When C14H12N2O4 (P-1) ((001) in-plane biaxial strain of -1.6%) is calculated with r²SCAN+D3(BJ) (remark: doubtful: the cell may not be fully relaxed), the hole eff. mass (directional harmonic avg.) is 3.639 m_0. We ran DFT-HSE06 on NiHgC6N6 (Fm-3m) and found that its lowest zone-center optical phonon frequency (negative if imaginary) is 39.53 cm^-1. When ordered PtGe0.5Sn0.5 (Fdd2) is calculated with DFT-PBEsol, the elastic Debye temperature θD is 229.0 K. When Zn2Si2P3Sb (C2) is calculated with DFT-PBEsol, the volume is 21 Å3/atom. When Co3Pd2 (P4/mmm) is calculated with DFT-PBEsol, the volume is 12 Å3/atom. When Fe2Ni3Cu (P4/mmm) ((110) in-plane biaxial strain of -0.75%) is calculated with EAM (force field), the energy relative to the unstrained structure is 0.532 meV per atom and the average of the two in-plane principal stresses (tension taken as positive) is -1.034 GPa. When CoPt4 (I4/mmm) (spins ferromagnetic) is calculated with DFT-r2SCAN (remark: doubtful: it includes the strain energy of another functional's geometry), the formation enthalpy is -0.1 eV/atom. We ran HSE06+D3(BJ) on HfTi2S6 (C2/m) and found that its calculated VBM–CBM gap is 1.0 eV.